Task: estimate the PBE+D3 result for rhombohedral Mg3Cd4O7 (No. 160) (remark: doubtful: it includes the strain energy of another functional's geometry).
Answer: energy of formation -1.64 eV/atom

Q: What does PET-OMAD-S (machine-learned potential) give for In3AsSb2 (P3m1)?
A: The energy of formation is -0.09 eV/atom.

Task: estimate the PBEsol result for orthorhombic Ba2SnTiO6 (No. 38).
Answer: energy of formation -2.76 eV/atom

Q: What does PET-MAD-S 1.6 (machine-learned potential) give for cubic Cs2HgBiF6 (No. 225)?
A: The energy of formation is -2.43 eV/atom.

When ScN (Fm-3m) is measured, the formation enthalpy is -313.8 kJ/mol (cubic, 298 K).
Q: What does PBE give for rock-salt ScN (Fm-3m)?
A: The energy of formation is -1.92 eV/atom.

Experimentally, AlN (P63mc) has a formation enthalpy of -318.6 kJ/mol, or -1.651 eV/atom (298 K).
Q: What does PBEsol give for AlN?
A: The energy of formation is -1.52 eV/atom.

Task: estimate the PBE result for tetragonal CaFe2PbO6 (No. 123).
Answer: energy of formation -1.55 eV/atom

Q: What does SevenNet-l3i5 (machine-learned potential) give for cubic VZn3 (No. 221)?
A: The energy of formation is -0.05 eV/atom.

Q: What does LDA give for trigonal Sb2AlAs3 (No. 156)?
A: The energy of formation is 0.06 eV/atom.

Task: estimate the PET-OMat-S (machine-learned potential) result for V3Ga2N (P4132).
Answer: energy of formation -0.62 eV/atom

Task: estimate the PW91 result for HfTiRuN3 (P3m1).
Answer: energy of formation -1.00 eV/atom

Q: What does vdW-DF-C09 give for AuAg2I3 (Cmcm) (remark: doubtful: it relaxed to a cell whose proportions differ from the given one's by over 8%)?
A: The energy of formation is -0.42 eV/atom.

Q: What does PBE give for AlTaO4 (P2/c)?
A: The energy of formation is -2.90 eV/atom.

Task: estimate the revPBE result for β-NaFeO2-type ZnGeN2 (remark: doubtful: it includes the strain energy of another functional's geometry).
Answer: energy of formation -0.02 eV/atom

Q: What does MS2 give for Pb2HfTiO6 (R3m) (remark: doubtful: it includes the strain energy of another functional's geometry)?
A: The energy of formation is -2.43 eV/atom.

Task: estimate the LDA result for monoclinic GeSi2N4 (No. 6) (remark: doubtful: it includes the strain energy of another functional's geometry).
Answer: energy of formation -1.03 eV/atom

Task: estimate the PET-OMat-S (machine-learned potential) result for monoclinic ordered PbGe0.25Sn0.75 (No. 8).
Answer: energy of formation 0.18 eV/atom

Q: What does LAK give for VReIrPt (Pmm2) (remark: doubtful: it includes the strain energy of another functional's geometry)?
A: The energy of formation is -0.45 eV/atom.

Q: What does vdW-DF-cx give for rhombohedral Zn3GeO4 (No. 160) (remark: doubtful: it includes the strain energy of another functional's geometry)?
A: The energy of formation is -1.47 eV/atom.

Task: estimate the PBE result for orthorhombic K6Cl5Br (No. 65) (remark: doubtful: it includes the strain energy of another functional's geometry).
Answer: energy of formation -1.88 eV/atom

Task: estimate the PBE+U result for Sr3Ti4Mn2O15 (C2/m).
Answer: energy of formation -3.08 eV/atom

Task: estimate the vdW-DF2 result for rhombohedral ordered Ge1.5Sn1.5N4 (No. 146) (remark: doubtful: it includes the strain energy of another functional's geometry).
Answer: energy of formation 0.36 eV/atom

Q: What does PBEsol give for tetragonal ZrTi2N3 (No. 139)?
A: The energy of formation is -1.90 eV/atom.

Task: estimate the MACE-MPA-0 (machine-learned potential) result for trigonal IrPt (No. 164).
Answer: energy of formation 0.07 eV/atom